Simulation summary

Crystal & Case & Theory & Remark & Initial-state Zn 1s binding-energy shift (relative to its element's mean in the defect-free film) [eV] & Initial-state Zn 1s binding-energy shift (relative to the same atom without the defect) [eV] \\
\hline
underdense amorphous InGaZnO₄ of density 5.53 g/cm³ & Zn atom (bonded to 5 O; 3.97 Å from the defect) at interstitial H (charge -1; as a hydroxyl; nearest metals Ga at 2.3 Å, Ga at 2.4 Å, Ga at 3.0 Å, Ga at 3.0 Å and Ga at 3.1 Å) & r2SCAN meta-GGA & not checked against measurements; a learned potential made the glass; metals trap two of the electrons, and in HSE06 such forms are almost never as stable as charge +1; includes a lasting rearrangement of the glass; without the cell's charged background, about 0.2 eV higher per unit of positive charge; with the core hole its sign may differ & -0.45 & 0.22 \\